r2SCAN on a learned potential's paths predicts that Ca vacancy hopping in CaV2O6 (space group C2/m, monoclinic) (ion charge: 2, path: the easiest) has a migration energy of 1.13 eV.
r2SCAN gives the complex formed by Y incorporated on the Hf sublattice and Ga incorporated on the Hf sublattice in ordered Hf0.5Zr0.5O2 (space group Pc, monoclinic) (an ordered alloy) (remark: the host may rearrange around Ga_Hf–Y_Hf(0)) a charge-state transition level (0/-) referenced to the VBM of -0.07 eV.